First-principles data

Calculations on Ti substituting for Ru at the Σ5 (310)[001] symmetric tilt grain boundary in CsCl-type RuAl (most stable site, one solute atom per 0.84 nm²) with DFT-r2SCAN yield a shortest Ti-Ru distance from the solute of 2.42 Å, a shortest Ti-Al distance from the solute of 2.58 Å, a Bader charge of the Ti solute of 1.35 e, a Hirshfeld magnetic moment of the Ti solute of 0.00 μB and a Voronoi volume of the Ti solute of 15.7 Å³.